Computed values

Formula & Case & Theory & Remark & Quadrupole coupling C_Q of ⁷¹Ga [MHz] \\
\hline
a-InGaZnO$_{4}$ at a low density of 4.75 g/cm³ & Ga atom (bonded to 4 O; 3.99 Å from the defect) at an O vacancy (charge +2; the missing O was bonded to 1 Ga and 2 Zn; nearest metals Ga at 2.5 Å, Zn at 2.8 Å, Zn at 2.9 Å, In at 3.0 Å and Ga at 3.7 Å) & HSE06 on r2SCAN geometries & such values missed their lab check; a learned potential made the glass & 12.8 \\